Simulation summary

MgMnAu$_2$(110) slab (space group P4/mmm, #123), d$_{slab}$ = 4.5 Å by mBEEF (remark: doubtful: it includes the strain energy of another functional's geometry) => surface energy σ 1.0 J/m²
Sc4GeTe4 (space group C2/m), (110) surface, 15.1 Å film by HSE06 (remark: doubtful: it includes the strain energy of another functional's geometry) => surface energy σ 1.0 J/m²